DFT results

When the band of the Hf-N stretch of N bonded to two C and Hf (mixed with the skeletal bend at N bonded to two C and Hf; symmetric N-C stretch of CH3 bonded to N; one mode per cell) at the reacting site before the step O-Hf(C5H5)(NMe2)(OH)* + H2O → O-Hf(C5H5)(OH)2* + HNMe2 (earlier: HfCp(NMe2)3 binds at O-H and loses NMe2 as HNMe2, then H2O replaces the grafted group's NMe2 with OH, releasing HNMe2) on α-cristobalite SiO2(101) with 4.9 single silanols per nm² (1.6 nm² cell) is calculated with rev-vdW-DF2, the average length of the stretching bonds is 2.052 Å.